r2SCAN meta-GGA predicts that VWO4 [P21/m, monoclinic] (superlattice period 4 + 4) has a formation energy of -2.26 eV per atom. PET-OMat-S (machine-learned potential) gives AgPtCu2 [P2/c, monoclinic] (superlattice period 2 + 2) a formation energy of 0.00 eV per atom. r²SCAN+rVV10 predicts that HfVSe4 [P-3m1, trigonal] (remark: doubtful: it includes the strain energy of another functional's geometry) has a formation energy of -1.15 eV per atom. DFT-LDA gives Co2InS2 [I4/mmm, tetragonal] (remark: doubtful: it includes the strain energy of another functional's geometry) a formation energy of -0.46 eV per atom. HSE06 hybrid DFT gives BaTiS3 [Pm-3m, cubic] a formation energy of -1.80 eV per atom. r²SCAN-L predicts that ordered TiFe2Al0.5Ga0.5 [P4/mmm, tetragonal] (superlattice period 1 + 1) (remark: doubtful: it includes the strain energy of another functional's geometry) has a formation energy of -0.29 eV per atom. r²SCAN+SOC predicts that MoRuSi [Pnma, orthorhombic] (remark: doubtful: it includes the strain energy of another functional's geometry) has a formation energy of -0.40 eV per atom. r2SCAN meta-GGA predicts that Au2AgIn [Pmmn, orthorhombic] (remark: doubtful: it includes the strain energy of another functional's geometry) has a formation energy of -0.15 eV per atom. DFT-LDA gives TaWS4 [R3m] (1 + 1 superlattice) a formation energy of -1.29 eV per atom. GGA-PBEsol gives PdNiGe [P4/nmm, tetragonal] a formation energy of -0.51 eV per atom. PET-OMat-S (machine-learned potential) predicts that ordered Cs2.5K0.5Sb0.5As0.5 [P-6m2, hexagonal] (superlattice period 1 + 1) has a formation energy of -0.32 eV per atom. GGA-PBEsol gives Li2MnCl4 [Cmmm, orthorhombic] a formation energy of -1.53 eV per atom.